First-principles data

| compound | space group | system | theory | remark | result |
|---|---|---|---|---|---|
| clean GaAs(110) | - | surface As atom (bonded to 3 Ga, and to Ga of the adsorbate; 0.2 Å below the adsorbate-free surface's top heavy atom) beside reacted GaMe3 (split into C2H6Ga (on As) and CH3 (on Ga)), coverage 0.74 × 10¹⁴ cm⁻² | PBEsol ΔSCF on r2SCAN+rVV10 geometries | its lab check passed, but had no case like this; other products may be lower | E_B(As 3d5/2) − E_B(substrate As 3d5/2) 0.17 eV |
| rock-salt Ga₀.₇₅Sc₀.₂₅N doped with 4.17 at.% Y (cation basis) | - | σ = 0, single SQS configuration, Ga₃₄Sc₁₂Y₂N₄₈ | r2SCAN+rVV10 | this method missed its lab check | energy referenced to the wurtzite polymorph 442.3 meV per formula unit |
| amorphous SiO2 with 4.1 OH per nm² | - | reaction O-[C3H9Si]* + Ru(EtCp)2 → O-Ru(EtCp)* + [C3H9Si]EtCp (Ru(EtCp)2 = bis(ethylcyclopentadienyl)ruthenium) at a full inhibitor layer of (diethylamino)trimethylsilane (bound by SiMe3(NEt2) + H* → SiC3H9* + C4H11N; 2.8 per nm²), 1.45 nm² cell, gas at 10 Pa | transition-state theory on r2SCAN+rVV10 | not checked against measurements; a structure isn't fully relaxed; from a constrained structure, not a true saddle; one patch of a glass that a learned potential made; the final products' energy is unknown; the slab has a lower form; with estimated vibrations | common logarithm of the net per-site reaction rate in s⁻¹ at 150 °C, competition from other reactions ignored -31.2; common logarithm of the net per-site reaction rate in s⁻¹ at 250 °C, competition from other reactions ignored -25.9; common logarithm of the net per-site reaction rate in s⁻¹ at 350 °C, competition from other reactions ignored -22.2 |
| anatase TiO2 with 1 Sc for Ti and 1 F for O in 8 formula units | - | lowest arrangement found, stress-free | DFT-PBEsol | the same calculation in r2SCAN+rVV10 missed its lab check; these methods wrongly put other TiO2 phases below rutile | total-energy difference (this phase minus rutile) -40.3 meV per formula unit |
| the reaction Ti(N(CH3)2)(Cp)* → Ti(Cp)* + N(CH3)2* on Si-terminated C54-TiSi2(111) | - | - | optB88-vdW//rev-vdW-DF2 | the same calculation in rev-vdW-DF2 missed its lab check | activation barrier relative to the adsorbed reactant 0.49 eV |
| germanium | Fd3̄m | substitutional Al on the Ge site at the (111) intrinsic stacking fault, q = 0, with its own carrier (heavy-doping limit), referenced to the same site in the bulk | HSE06 on r2SCAN geometries (VASP) | not checked against measurements; the cell has little or no gap | E_site at d = 0.4 Å from the fault center (hexagonal layer) -0.058 eV; E_site at d = 2.9 Å from the fault center (hexagonal layer) -0.048 eV |
| the reaction BH3* + Cl* → BH2* + HCl* on Mo(110) precovered with 8.9 Cl per nm² | - | 1.12 nm² cell | r2SCAN+rVV10//rev-vdW-DF2 | the same calculation in rev-vdW-DF2 missed its lab check on clean surfaces' barriers; the layer rearranges into a higher form than its reference, and a lower one may exist | E_a relative to separately adsorbed reactants 1.42 eV; E_a of the reverse step, with the products adsorbed apart as the reference 0.78 eV |
| Al-doped tetragonal HfO₂ (P42/nmc, 6.25% cation substitution, 1.56% of O sites vacant for charge compensation) with dopants sequentially filling adjacent cation planes perpendicular to the b axis of the polar phase | - | Hf₃₀Al₂O₆₃ cell at its equilibrium lattice parameters | DFT-r2SCAN | the same calculation in r2SCAN+rVV10 missed its lab check | energy difference from the polar Pca2_1 phase, E − E(Pca2_1) 18.4 meV per formula unit |
| hydrogen interstitial (H_i) in a-InGaZnO₄ quenched at a rate of 270 K/ps | - | 168-atom model no. 7, E_F = E_CBM, chemical potential from ½H₂ | HISS | a learned potential made the glass; the activation energy is too high, to judge by measurements | formation energy of the most stable site plus percolation barrier for migration, charge +1 0.67 eV |
| wurtzite MgO with 1 Be for Mg in 16 formula units | - | under stress-free conditions | HSE06 on r2SCAN+rVV10 geometries | not checked against measurements; the wurtzite cell's phonons weren't tested | energy relative to the rock-salt phase 74.0 meV per formula unit |
| gaseous CH3C(CH2)NC(CH3)NC(CH3)CH3 | - | 10 Pa in 100 Pa of N2 | unimolecular rate theory on ωB97M-V//PBE0-D3(BJ) | this method missed its lab check on main-group rates; faster routes may be missing | log10 of an upper bound on the total one-step unimolecular decomposition rate in s⁻¹ at 100 °C -26.7; log10 of an upper bound on the total one-step unimolecular decomposition rate in s⁻¹ at 200 °C -16.8; log10 of an upper bound on the total one-step unimolecular decomposition rate in s⁻¹ at 300 °C -10.3; log10 of an upper bound on the total one-step unimolecular decomposition rate in s⁻¹ at 400 °C -5.7; temperature at which the upper bound on the total single-step unimolecular decomposition rate constant reaches 0.01 s⁻¹ 515 °C |
| the reaction SiCl3OC(CH3)(CHC(CH3)(O))* → SiCl2OC(CH3)(CHC(CH3)(O))* + Cl* on Ru/Si-terminated CsCl-type RuSi(110) | - | - | harmonic transition-state theory on r2SCAN+rVV10//rev-vdW-DF2 | the same calculation in rev-vdW-DF2 missed its lab check on barriers; a lower, chelated state may have been missed | log10 of the rate constant of the forward reaction in s⁻¹ at 200 °C 4.6; log10 of the rate constant of the forward reaction in s⁻¹ at 300 °C 6.0; log10 of the rate constant of the forward reaction in s⁻¹ at 400 °C 6.9 |